CsF$_{3}$Li$_{2}$ [P4/mmm, #123]
functional: r2SCAN
volume: 13.9 Å³/atom

CaP$_{4}$Rh$_{3}$Ru$_{3}$ [P-6m2, #187]
functional: r2SCAN
volume: 13.9 Å³/atom

Ca$_{2}$CuSi$_{2}$ [Cmcm, #63]
functional: r2SCAN
volume: 21.7 Å³/atom

PdTa$_{2}$ [P4/nmm, #129]
functional: r2SCAN
volume: 16.9 Å³/atom